Calculated properties

[r2SCAN meta-GGA] V3Ni [Pm-3n], Cd substituting for Ni, 1 in 8: substitution energy E_sub = 2.28 eV
[DFT-LDA] Sn4Cu3MgCa2 [C222], Hf_Ca defect, substitution level 1/6 (remark: doubtful: it includes the strain energy of another functional's geometry): substitution energy E_sub = 1.97 eV
[DFT (PBEsol)] Al2V3C [P4132], N_C defect, substitution level 1/4: substitution energy E_sub = -1.61 eV
[r2SCAN+rVV10] GaIn6YN8 [P-42m], Pb_In defect (site 3 of 3), substitution level 1/12: substitution energy E_sub = 1.89 eV
[DFT-LDA] Y4Ge2N [I4/mmm], Si_Ge defect, substitution level 1/10 (remark: doubtful: it includes the strain energy of another functional's geometry): substitution energy E_sub = 0.37 eV
[r2SCAN meta-GGA] PtCoO2 [R-3m], Au substituting for Co, 1 in 7: substitution energy E_sub = 6.09 eV
[r2SCAN+rVV10+SOC] Ge3Si3C4 [Imm2], In substituting for Ge (site 1 of 3), 1 in 15 (remark: doubtful: it includes the strain energy of another functional's geometry): substitution energy E_sub = 0.30 eV
[MACE-MPA-0 (machine-learned potential)] antiperovskite Ba3SnO [Pm-3m], S substituting for O, 1 in 8: substitution energy E_sub = 2.55 eV
[r2SCAN meta-GGA] ordered Cs2K0.5Li0.5FeF6 [R-3m], Pb_Fe defect, substitution level 1/4: substitution energy E_sub = 2.67 eV
[r2SCAN meta-GGA] CaCuO2 [P4/mmm], Nb substituting for Ca, 1 in 8 (remark: doubtful): substitution energy E_sub = 0.65 eV
[MACE-MPA-0 (machine-learned potential)] ordered Sn0.5GeSi1.5N4 [R-3m], P_N defect (next to 1 Ge and 3 Si), substitution level 1/16: substitution energy E_sub = 3.32 eV
[r2SCAN meta-GGA] ZnAu4PdMg2 [P4/mmm], In_Au defect, substitution level 1/16: substitution energy E_sub = 0.35 eV
[HSE06 hybrid DFT] ordered In0.6Ga0.4As0.4Sb0.6 [R3m], Ge_As defect (next to 4 In), substitution level 1/8: substitution energy E_sub = 1.20 eV
[mBEEF] SbSe [P-3m1], Cl_Se defect (site 3 of 3), substitution level 1/24 (remark: doubtful: it includes the strain energy of another functional's geometry): substitution energy E_sub = 0.01 eV
[r2SCAN meta-GGA] AlZrSr2O6 [Fm-3m], Hf_Zr defect, substitution level 1/4: substitution energy E_sub = -0.31 eV
[MACE-MPA-0 (machine-learned potential)] Pd5Mg2P2 [P4/mmm], Au_Pd defect (14-fold site), substitution level 1/20: substitution energy E_sub = 0.31 eV
[HSE06 hybrid DFT] TiAuAl [I4mm], Si substituting for Al, 1 in 9: substitution energy E_sub = 0.35 eV
[DFT (PBEsol)] rhombohedral barium bismuth oxide, Hf_Ba defect, substitution level 1/8: substitution energy E_sub = -1.79 eV
[r2SCAN meta-GGA] ordered Nb2CSi0.5Ge0.5 [P-6m2], O_C defect, substitution level 1/8: substitution energy E_sub = -1.30 eV
[PET-OMat-S+D3(BJ) (machine-learned potential)] In3Sc2YN6 [P4/mmm], Zr_Y defect, substitution level 1/4: substitution energy E_sub = -0.92 eV
[BEEF-vdW] rock salt zirconium(IV) carbide [Fm-3m], Cd_Zr defect, substitution level 1/16 (remark: doubtful: it includes the strain energy of another functional's geometry): substitution energy E_sub = 6.63 eV
[r2SCAN meta-GGA] ordered Ga0.25Al0.75Sb [Pmm2], Te_Sb defect (next to 3 Al and 1 Ga), substitution level 1/16: substitution energy E_sub = 0.68 eV
[DFT (PBEsol)] gallium monoarsenide, In_Ga defect, substitution level 1/27: substitution energy E_sub = 0.41 eV
[r2SCAN meta-GGA] Bi2Si3O9 [P63/m], Er_Bi defect, substitution level 1/4: substitution energy E_sub = -6.43 eV
[r2SCAN meta-GGA] Al7N4P3 [Cm], Se_P defect (site 3 of 3), substitution level 1/6: substitution energy E_sub = 0.54 eV
[r2SCAN meta-GGA] NaCl-type indium(II) selenide, W_In defect, substitution level 1/16 (remark: doubtful): substitution energy E_sub = 1.84 eV
[HSE06 hybrid DFT] CrWO4 [Cmmm], Bi_W defect, substitution level 1/4 (remark: not the ground state; doubtful: the cells may be in different spin or electronic states, so their differences needn't come from the stated change): substitution energy E_sub = 3.00 eV
[HSE06 hybrid DFT] orthorhombic CuGeO3 [Pmma], Li substituting for Ge, 1 in 6 (remark: not the ground state; doubtful: it includes the strain energy of another functional's geometry): substitution energy E_sub = 5.62 eV
[PET-OMat-S (machine-learned potential)] In2AgNiPd [P3m1], Zn_Pd defect (next to 6 Ag, 2 In and 3 Ni), substitution level 1/6: substitution energy E_sub = 0.16 eV
[SOGGA] ZnRb2Po2 [Ibam], Ga_Zn defect, substitution level 1/6 (remark: doubtful: it includes the strain energy of another functional's geometry): substitution energy E_sub = 0.68 eV
[HSE06 hybrid DFT] rock salt indium monoarsenide, Mn_In defect, substitution level 1/16 (remark: doubtful): substitution energy E_sub = -0.26 eV
[DFT-LDA] AlIn5P4As2 [P-4m2], Ga_In defect (next to 4 As), substitution level 1/20 (remark: doubtful: it includes the strain energy of another functional's geometry): substitution energy E_sub = -0.24 eV